Computed values

Q: What does r2SCAN give for an In atom (bonded to 5 O; 2.36 Å from the defect) at an O vacancy (charge 0; the missing O was bonded to 4 In; nearest metals In at 1.9 Å, In at 2.1 Å, In at 2.2 Å, In at 2.4 Å and Zn at 3.5 Å) in amorphous In-Zn oxide (In:Zn = 1:1) (remark: such values missed their lab check, which had only other elements; a learned potential made the glass; it may ionize in a larger cell)?
A: The ¹¹⁵In nuclear quadrupole coupling constant (C_Q) is 159 MHz and the EFG tensor asymmetry is 0.50.

Task: estimate the r2SCAN+rVV10 result for the reconstructed clean β-Ga2O3(010) surface after replacement of 7.3 O atoms per nm² with 2 F each (A = 1.37 nm² per surface cell) (remark: a rebuilt layer, which a real surface needn't reach; from a provisional projection).
Answer: mean F-Ga ICOHP for added F bonded to 2 Ga -4.64 eV and avg. F-Ga bond order from ICOBI, added F on 2 Ga 0.39

Task: estimate the RPBE on r2SCAN+rVV10 geometries result for a metal–ferroelectric–metal stack (P4mm BaTiO3 (001) film, IrAl (001) electrodes with Ir termination, short-circuited) (17 cation layers, TiO2-terminated, CsCl-type IrAl strained to match the film, abrupt interfaces, single domain) (remark: the same calculation in r2SCAN+rVV10 missed its lab check; the electrode is strained by up to 6.2%; carriers spilled into the film in r2SCAN+rVV10, so barriers and fields reflect a pinned band edge, not the interface; includes any change in the interface's bonding).
Answer: electron barrier with polarization pointing away from the electrode minus that with it pointing toward the electrode 0.46 eV

Task: estimate the HSE06 ΔSCF on r2SCAN geometries result for the metal atom (of those within 4 Å) whose 1s level changes most at an O vacancy (charge +2) in amorphous InGaZnO_x (In/Ga/Zn molar ratio 1/1/4) (remark: not checked against measurements; a learned potential made the glass; without the cell's charged background, about 0.2 eV higher per unit of positive charge; some sites include a lasting rearrangement of the glass).
Answer: ΔE_B(In 3d) relative to the In average in the defect-free film (mean of 4 sites where the atom is In) 0.40 eV, lowest shift in In 3d core-electron binding energy (ΔCEBE) among 4 indium sites, measured from the indium mean in the defect-free film 0.27 eV, In 3d binding energy minus its mean over In atoms in the defect-free film, highest of 4 sites where the atom in question is In 0.55 eV, ΔE_B(Zn 2p) relative to the Zn average in the defect-free film (mean of 11 sites where the atom is Zn) 0.75 eV, lowest shift in Zn 2p core-electron binding energy (ΔCEBE) among 11 zinc sites, measured from the zinc mean in the defect-free film -0.16 eV and Zn 2p binding energy minus its mean over Zn atoms in the defect-free film, highest of 11 sites where the atom in question is Zn 1.20 eV